DFT results

[r²SCAN+rVV10] monoclinic K2Y2UTe6 in C2/m, no. 12: minimum U–Te interatomic distance = 3.07 Å, minimum Y–Te interatomic distance = 3.08 Å, minimum K–Te interatomic distance = 3.49 Å
[r²SCAN+rVV10] orthorhombic Cs2CoRhS4 in Fddd, no. 70: V_zz(Cs) = 3.05 ×10²¹ V/m², EFG asymmetry (Cs) = 0.55, Cs quadrupolar coupling magnitude = 0.253 MHz, highest pure quadrupole resonance frequency of cesium = 0.053 MHz, V_zz(Co) = -5.84 ×10²¹ V/m², EFG asymmetry (Co) = 0.06
[r²SCAN shifted to the HSE06 gap] paraelectric LiNbO3: energy at which direct absorption first reaches 1 per micrometre = 4.11 eV, theoretical optical absorption onset relative to E_g = 0.17 eV, energy at which direct absorption first reaches 10 per micrometre = 4.25 eV, α at 589 nm (direct transitions only) = 0.00 per μm, photovoltaic efficiency limit of a 0.5 μm film from direct optical transitions = 0.0 %
[DFT-HSE06] C9H8N2S in P43: theoretical smallest direct gap = 3.58 eV, theoretical energy gap including spin-orbit interaction = 3.56 eV
[DFT-r2SCAN] tetragonal Ag3Au4Al in P4/mmm, no. 123: ΔE_f = -0.15 eV/atom
[DFT-r2SCAN] trigonal Ti6ON2 in P-31m, no. 162: unscreened Drude ħω_p = 3.08 eV, unscreened plasma energy (minimum over polarisation directions) = 2.72 eV, α_s (opaque sample) = 48 %, visible transmittance T_vis at a film thickness of 10 nm = 25 %, average imaginary part of the interband relative permittivity (800–2500 nm) = 26
[r²SCAN with spin–orbit coupling] gamma-zirconium phosphate (Zr(H2PO4)(PO4)·2H2O): SOC-induced valence-band spin splitting = 0.00 meV, conduction band spin-splitting energy = 0.00 meV, spin-splitting strength α in the conduction band = 0.08 eV Å
[DFT-r2SCAN] monoclinic K4NpPu3O12 in C2/m, no. 12: on-site magnetic moment m_Np = -0.96 Bohr magnetons
[r²SCAN with spin–orbit coupling] tetragonal MnPd2Zn in P4/mmm, no. 123: anisotropy constant K = -0.35 MJ/m³, magnetocrystalline energy = -0.13 meV per magnetic atom, spin part of the magnetisation = 0.95 T
[DFT-r2SCAN] BaCaTiO4 in P21/m: electron effective mass along the b axis = 0.54 m_e, electron effective mass m_e* along the c direction = 0.78 m_e, electron effective mass perpendicular to the bc plane = 0.92 m_e
[DFT-r2SCAN] orthorhombic PdCuAg in Cmcm, no. 63: stiffness coefficient c11 = 225 GPa, stiffness coefficient c12 = 88.3 GPa, stiffness coefficient c13 = 109 GPa, stiffness coefficient c22 = 212 GPa, stiffness coefficient c23 = 123 GPa, stiffness coefficient c33 = 204 GPa
[DFT-r2SCAN] orthorhombic MgInCrS4 in Imma, no. 74: energy above the hull (EAH) = 24 meV/atom, cohesive energy of the solid = 3.90 eV/atom, volumetric mass density = 3.67 g/cm3
[DFT-r2SCAN] rhombohedral Y2ScNi9 in R-3m, no. 166: Drude plasma frequency = 2.83 eV, Fermi-surface rms average of v_F = 2.51 ×10⁵ m/s, product of resistivity and mean free path = 16.8 ×10⁻¹⁶ Ω m², smallest principal plasma frequency = 2.45 eV, ω_p,max = 3.00 eV, resistivity–mean free path product along the best axis = 15.6 ×10⁻¹⁶ Ω m²
[r²SCAN+U] Pu2Cl3F in C2/m: Pu 6d electron count per atom (filled states) = 1.1, E_F-referenced center of mass of the occupied Pu 6d partial DOS = -5.46 eV, Pu 5f electron count per atom (filled states) = 5.7, E_F-referenced center of mass of the occupied Pu 5f partial DOS = -1.05 eV, Cl 3p electron count per atom (filled states) = 5.3, E_F-referenced center of mass of the occupied Cl 3p partial DOS = -5.72 eV
[DFT-r2SCAN] cubic Pr5Ru3Al2 in I2_13, no. 199: unscreened Drude ħω_p = 1.92 eV, ħω of the lowest plasmon = 13.06 eV, α_s (opaque sample) = 43 %, visible transmittance T_vis at a film thickness of 10 nm = 16 %, average imaginary part of the interband relative permittivity (800–2500 nm) = 34
[DFT-r2SCAN] cubic NiPdAuSn in F-43m, no. 216: Ni 3d electron count per atom (filled states) = 9.0, E_F-referenced center of mass of the occupied Ni 3d partial DOS = -1.42 eV, Pd 4d electron count per atom (filled states) = 9.4, E_F-referenced center of mass of the occupied Pd 4d partial DOS = -3.38 eV, Au 5d electron count per atom (filled states) = 9.7, E_F-referenced center of mass of the occupied Au 5d partial DOS = -4.84 eV
[DFT-r2SCAN] monoclinic Rb2RuO2F4 in C2/m, no. 12, 99Ru Mössbauer effect: isomeric shift of ruthenium referred to Ru metal = 0.13 mm/s, quadrupole coupling eQV_zz at the Ru site = -1.04 mm/s, V_zz(Ru) = -13.4 ×10²¹ V/m², EFG asymmetry (Ru) = 0.07
[DFT-r2SCAN] Ac4Mg3Cd in P4/mmm: Ac 6d electron count per atom (filled states) = 2.8, E_F-referenced center of mass of the occupied Ac 6d partial DOS = -1.38 eV, Ac 5f electron count per atom (filled states) = 0.3, E_F-referenced center of mass of the occupied Ac 5f partial DOS = -1.16 eV, Cd 4d electron count per atom (filled states) = 9.9, E_F-referenced center of mass of the occupied Cd 4d partial DOS = -9.01 eV
[DFT-HSE06] orthorhombic Cu2SiTe2Se in Cmc2_1, no. 36: theoretical E_g = 1.01 eV
[r²SCAN+rVV10] tetragonal La2SnBi4 in I4/mmm, no. 139: Drude plasma frequency = 5.39 eV, Fermi-surface rms average of v_F = 7.86 ×10⁵ m/s, product of resistivity and mean free path = 14.6 ×10⁻¹⁶ Ω m², smallest principal plasma frequency = 3.94 eV, ω_p,max = 5.98 eV, resistivity–mean free path product along the best axis = 12.0 ×10⁻¹⁶ Ω m²
[r²SCAN+rVV10] cubic ZnNb4Te8 in F-43m, no. 216: ratio of bulk modulus to shear modulus = 1.73, longitudinal acoustic velocity = 3.87 km s⁻¹, transverse speed of sound = 2.21 km s⁻¹, average sound velocity = 2.46 km s⁻¹, Debye temperature θ_D = 244 K, κ_min = 0.51 W m⁻¹ K⁻¹
[DFT-r2SCAN] Sr2Ga2O5 in Pbca: conduction-band density-of-states effective mass = 0.37 m_e, effective DOS N_c (T = 300 K) = 5.6e+18 per cm³, energy separation to the next conduction band = 1.32 eV, effective mass of holes = 5.9 m_e, hole density-of-states effective mass = 8.2 m_e, effective valence band density of states (300 K) = 5.9e+20 per cm³
[DFT-r2SCAN] Ni3Zn2B in C2/m: imaginary part of the dielectric constant due to interband transitions at 0.5 eV = 72, imaginary part of the dielectric constant due to interband transitions at 0.75 eV = 32, imaginary part of the dielectric constant due to interband transitions at 1 eV = 24, imaginary part of the dielectric constant due to interband transitions at 1.25 eV = 24, imaginary part of the dielectric constant due to interband transitions at 1.5 eV = 21, imaginary part of the dielectric constant due to interband transitions at 2 eV = 14
[DFT-r2SCAN] tetragonal Zr2Ni2Rh4B in I4/mmm, no. 139: B 2p electron count per atom (filled states) = 2.5, E_F-referenced center of mass of the occupied B 2p partial DOS = -4.84 eV
[DFT-r2SCAN] CrAl3 in I4/mmm: maximum spin moment within an atomic sphere = 2.74 Bohr magnetons
[DFT-r2SCAN] BaPt2ZnIn in I-4m2: In 5s electron count per atom (filled states) = 1.5, E_F-referenced center of mass of the occupied In 5s partial DOS = -5.78 eV, In 5p electron count per atom (filled states) = 2.3, E_F-referenced center of mass of the occupied In 5p partial DOS = -3.49 eV
[r²SCAN+rVV10 shifted to the HSE06 gap] Cs2TaI5Cl in I4mm: refractive index extrapolated to infinite wavelength = 2.08, clamped-ion dielectric permittivity ε(∞) = 4.33, index of refraction at 589 nm = 2.25, long-wavelength refractive-index anisotropy = 0.014, birefringence at 589 nm = 0.046, energy at which direct absorption first reaches 1 per micrometre = 2.46 eV
[DFT-r2SCAN] tetragonal DyZn12 in I4/mmm, no. 139: G-modulus = 61.4 GPa, modulus of elasticity in tension = 152 GPa, Poisson's ratio σ = 0.24, volumetric mass density = 8.04 g/cm3, bulk modulus = 95.6 GPa, universal anisotropic index = 0.18
[r²SCAN+rVV10] Cs3TlU2Te6 in C2/m: net magnetization = 0.094 T, electron spin polarisation at ε_F = 100 %
[r²SCAN+rVV10] Ba12GaSi3S20 in Pm: compression modulus = 46 GPa
[DFT-r2SCAN] orthorhombic Cu2SiSeS2 in Imm2, no. 44: average net Bader charge per Cu atom = 0.52 e, average net Bader charge per Si atom = 2.30 e, average net Bader charge per Se atom = -0.99 e, average net Bader charge per S atom = -1.18 e
[r²SCAN+rVV10] rhombohedral Co(ClO4)2 in R-3, no. 148: average net Bader charge per Co atom = 1.52 e, average net Bader charge per Cl atom = 3.32 e, average net Bader charge per O atom = -1.02 e